Calculated properties

1. Zn₂SiTe₄ (space group I4̄): DFT-HSE06 net magnetic moment 0.00 μB/atom
2. Mo₂W (001) surface (space group Fmmm): DFT-r2SCAN surface energy 3.06 J/m2
3. La2IrCu (space group P21/m), (10-1) surface: DFT-r2SCAN work function 2.83 eV
4. Lu₂O₄ (space group C2/m): DD-r2SCANH with spin-orbit coupling excess of the least direct gap over the band gap by DD-r2SCANH 0.06 eV
5. IrSc₃C₄ (space group C2/m): DFT-r2SCAN root-mean-square Fermi velocity 3.31 10⁵ m/s, plasma frequency along a 2.66 eV, plasma frequency along b 1.28 eV, plasma frequency along c 2.31 eV
6. ScNaS₂ (space group R3̄m): DFT-r2SCAN shear modulus 39 GPa, Young's modulus 95 GPa
7. Cu3HgTe2 (space group C2/m): r2SCAN+rVV10 density 8.17 g/cm³, energy above competing phases 53 meV/atom, cohesive energy 3.06 eV/atom, states at Fermi level 0.37 per eV per atom
8. Cr₄FeMgO₈ (space group F4̄3m): HSE06, on the structure from r2SCAN+U, of the electrons alone, at long wavelengths birefringence 0.075, refractive index 2.099
9. O-form P₂O₅: DFT-r2SCAN shear modulus 25 GPa, Young's modulus 64 GPa; vs measured: P2O5 (amorphous): shear modulus = 12.1 GPa, Young's modulus = 31.3 GPa (293 K)
10. rutile ZnF₂ (space group P4₂/mnm): r2SCAN0 (remark: without LO-TO splitting) highest zone-center phonon frequency 538 cm-1; vs measured: highest zone-centre phonon = 522 cm⁻¹ (rutile, B2g Raman)
11. ordered In₀.₅Ga₁.₅O₃ (space group Cm): DFT-r2SCAN electronic permittivity by r2SCAN 3.86
12. TaAlO₄ (space group C2/m): DFT-PBEsol shear modulus 82 GPa, Young's modulus 215 GPa